Calculated properties

Compound & Space group & Case & Functional & Remark & EA [eV] & measured \\
\hline
(11-20)-oriented SrInAlGe$_2$ surface & P3m1, trigonal & 4.4 Å film & DFT-PBEsol & - & 3.61 & - \\
CaPb2O2Cl2 & - & neutral O vacancy in a sheet, 35-atom cell & DFT-r2SCAN & - & 2.99 & - \\
(110)-oriented BaScAuS$_3$ surface & Cmcm, orthorhombic & 11.3 Å film & HISS & - & 3.08 & - \\
(100)-oriented Na$_2$CdSnS$_4$ surface & I-4, tetragonal & 12.9 Å film & sX-LDA & - & 4.12 & - \\
MnTeMoO$_6$ & - & point defect S$_\text{O}$ (3-fold site) in a sheet, 1 in 24 & DFT-PBEsol & not the ground state; doubtful & 4.89 & - \\
galena (lead(II) sulfide) & Fm-3m, cubic & (110)-oriented surface, 12.5 Å film & HSE06@PBE & - & 3.23 & PbS (Fm-3m): electron affinity = 4.6 eV (300 K) \\
(001)-oriented platinum(IV) sulfide surface & Fd-3m, cubic & 12.5 Å film & DFT (LDA) & - & 5.72 & - \\
RbLiO & Pnma & (100) surface, 9.7 Å film & DFT (LDA) & - & 1.58 & - \\
(11-20)-oriented strontium hexafluorogermanate surface & R-3m, rhombohedral & 7.1 Å film & DFT (LDA) & - & 3.84 & - \\
(010)-oriented PbSn$_2$Te$_3$ surface & Immm, orthorhombic & 9.5 Å film & SCAN+rVV10 & - & 3.88 & - \\
(010)-oriented Sr$_2$SnO$_2$S$_2$ surface & C2/m, monoclinic & 7.6 Å film & DFT-r2SCAN & - & 2.40 & - \\
Ga2S3 & Cmc21 & sheet, 2 layers & DFT (LDA) & - & 5.02 & - \\
(11-20)-oriented Mg$_2$CdZnTe$_4$ surface & R3m, rhombohedral & 6.7 Å film & HISS & - & 3.24 & - \\
(010)-oriented CsRbPdSe$_2$ surface & Imm2, orthorhombic & 19.0 Å film & TM & - & 3.41 & - \\
(001)-oriented beta-sodium tetrahydroborate surface & P4$_2$/nmc, tetragonal & 11.6 Å film & vdW-DF-C09 & - & 0.58 & - \\
(010)-oriented AcCN$_2$F surface & P2$_1$/m, monoclinic & 12.3 Å film & mBEEF & - & 1.18 & - \\
(11-20)-oriented Sn$_5$STe$_4$ surface & R-3m, rhombohedral & 8.8 Å film & DFT-PBEsol & - & 3.97 & - \\
(010)-oriented PbCd$_3$S$_4$ surface & Cm, monoclinic & 10.5 Å film & HISS+SOC & - & 3.38 & - \\
Pb2CdS3 & Immm & (001) surface, 12.1 Å film & DFT-r2SCAN & - & 3.20 & - \\
Hf2PtSe3Te3 & - & sheet & HISS+SOC & - & 4.36 & - \\
Bi$_2$SSe$_2$ & - & neutral point defect V$_\text{Se}$ (6-fold site) in a sheet, 35-atom cell & DFT-r2SCAN & doubtful & 5.04 & - \\
(110)-oriented cubic magnesium peroxide surface & - & 3.4 Å film & mBEEF & - & 2.63 & - \\
(010)-oriented Ga$_3$P$_2$As surface & Cc, monoclinic & 11.7 Å film & HISS & - & 3.92 & - \\
(110)-oriented Na$_2$LiRhH$_6$ surface & Fm-3m, cubic & 7.6 Å film & MS-B86bl & - & 2.28 & - \\
Cs2TiClBr5 & I4mm & (100) surface, 7.5 Å film & DFT-r2SCAN & - & 4.65 & - \\
RbCo3O6 & C2/m & (010) surface, 8.4 Å film & DFT-HSE06 & - & 5.16 & - \\
NaScGe2O6 & C2/c & (001) surface, 8.0 Å film & HISS & - & 3.14 & - \\
(001)-oriented Ba$_3$Si$_2$As$_4$ surface & C2/c, monoclinic & 12.9 Å film & DFT (LDA) & - & 2.83 & - \\
PbO2 & Pnma & (100) surface, 8.1 Å film & DFT-r2SCAN & - & 6.98 & - \\
(010)-oriented SrCa$_2$Te$_3$ surface & Immm, orthorhombic & 12.8 Å film & DFT-HSE06 & - & 2.51 & - \\
(100)-oriented In$_3$Ga$_2$As$_5$ surface & C2, monoclinic & 9.4 Å film & DFT-r2SCAN & doubtful: the cells may differ in a second way, such as a distortion that only some of them made, so their differences needn't come from the stated change & 4.15 & - \\
(110)-oriented HoOH surface & F-43m, cubic & 5.5 Å film & DFT-r2SCAN & - & 2.44 & - \\